Crystal; Symmetry; System; Method; Result
BaPt2Au4; I4/mmm, tetragonal; -; SCAN; DOS near EF (about ±0.2 eV) 0.414 states/eV per atom
Ni2Ge (dinickel germanide); P6_3/mmc, hexagonal; (0001) plane strained biaxially by +2%; DFT-HSE06; "DOS near EF (about ±0.2 eV) 0.419 states/eV per atom; E(ε) − E(0) 11.40 meV atom⁻¹; average in-plane stress (σxx + σyy)/2 (tensile > 0) 7.620 GPa"
Pd7In; I4/mmm; +2% uniaxial strain along [100]; DFT-r2SCAN; "DOS near EF (about ±0.2 eV) 1.162 states/eV per atom; E(ε) − E(0) 1.100 meV atom⁻¹; uniaxial stress (tension positive) 1.192 GPa"
LaMo2B2N; I4/mmm, tetragonal; -; DFT (LDA); DOS near EF (about ±0.2 eV) 0.350 states/eV per atom
TaNbMo2P4; Amm2, orthorhombic; -; DFT-r2SCAN; DOS near EF (about ±0.2 eV) 0.449 states/eV per atom
CoNi5; P-6m2, hexagonal; -; WC; "DOS near EF (about ±0.2 eV) 1.571 states/eV per atom; spin polarisation of the electronic states near the Fermi level -79.01 %; maximum site-projected spin moment 1.746 μ_B"
TiNbAl2; P4/mmm, tetragonal; -; MS1; "DOS near EF (about ±0.2 eV) 0.578 states/eV per atom; average Fermi velocity 4.837 10⁵ m/s"
TaRhCo; P6_3/mmc, hexagonal; under biaxial strain of +3% in the (0001) plane, other dimensions fixed; MGGAC; DOS near EF (about ±0.2 eV) 1.020 states/eV per atom
Sc3Pd2Ni; P4/mmm, tetragonal; uniaxially strained by -2% along [110]; DFT-r2SCAN; "DOS near EF (about ±0.2 eV) 0.582 states/eV per atom; uniaxial stress (tension positive) -2.342 GPa"
Ni5Li; P4/mmm, tetragonal; -; DFT-PBEsol; "DOS near EF (about ±0.2 eV) 1.349 states/eV per atom; spin polarisation of the electronic states near the Fermi level -71.75 %; maximum site-projected spin moment 0.657 μ_B"
B2NSb; R3m, rhombohedral; -; DFT-PBEsol; DOS near EF (about ±0.2 eV) 0.159 states/eV per atom
Dy2AsO2; I4/mmm; -; DFT-HSE06; "DOS near EF (about ±0.2 eV) 0.142 states/eV per atom; spin polarisation of the electronic states near the Fermi level -4.65 %; maximum site-projected spin moment 4.919 μ_B"
Hf2AlC; R-3m, rhombohedral; -; AM05; "DOS near EF (about ±0.2 eV) 0.285 states/eV per atom; average Fermi velocity 5.511 10⁵ m/s"
NiNbTe; P3m1, trigonal; -; DFT (LDA); "DOS near EF (about ±0.2 eV) 0.851 states/eV per atom; average Fermi velocity 2.741 10⁵ m/s"
ordered W0.5Mo0.5Pt; Cmmm, orthorhombic; -; MS2; "DOS near EF (about ±0.2 eV) 0.748 states/eV per atom; average Fermi velocity 3.970 10⁵ m/s"
Ta3N; P-6m2, hexagonal; -; DFT-HSE06; "DOS near EF (about ±0.2 eV) 0.640 states/eV per atom; average Fermi velocity 4.370 10⁵ m/s"
ZrTaPt; P4/nmm, tetragonal; -; AM05; DOS near EF (about ±0.2 eV) 0.738 states/eV per atom
MnPt8; I4/mmm, tetragonal; -; MS-PBEl; "DOS near EF (about ±0.2 eV) 1.067 states/eV per atom; spin polarisation of the electronic states near the Fermi level 20.16 %; maximum site-projected spin moment 3.958 μ_B"
FePtNi; I4mm; +2.4% biaxial strain in the (110) plane; DFT-r2SCAN; "DOS near EF (about ±0.2 eV) 0.694 states/eV per atom; average Fermi velocity 4.675 10⁵ m/s; spin polarisation of the electronic states near the Fermi level -53.83 %; maximum site-projected spin moment 3.223 μ_B; E(ε) − E(0) 9.663 meV atom⁻¹; average in-plane stress (σxx + σyy)/2 (tensile > 0) 4.652 GPa"
Ru5Rh3; Amm2, orthorhombic; -; DFT-r2SCAN; DOS near EF (about ±0.2 eV) 0.975 states/eV per atom
NbRh2Hg; I4/mmm, tetragonal; (001) plane strained biaxially by -2%; DFT-HSE06; "DOS near EF (about ±0.2 eV) 0.335 states/eV per atom; average Fermi velocity 7.247 10⁵ m/s; E(ε) − E(0) 9.629 meV atom⁻¹; average in-plane stress (σxx + σyy)/2 (tensile > 0) -5.205 GPa"
TiPtSSe3; P3m1, trigonal; -; r2SCAN+rVV10; DOS near EF (about ±0.2 eV) 0.157 states/eV per atom
Cu2Sb (dicopper antimonide); Fm-3m, cubic; keeping the Rh2Sb lattice; DFT-PBEsol; "DOS near EF (about ±0.2 eV) 0.358 states/eV per atom; average Fermi velocity 9.387 10⁵ m/s"
ZnAgIn; P4/nmm; -; optB88-vdW; DOS near EF (about ±0.2 eV) 0.263 states/eV per atom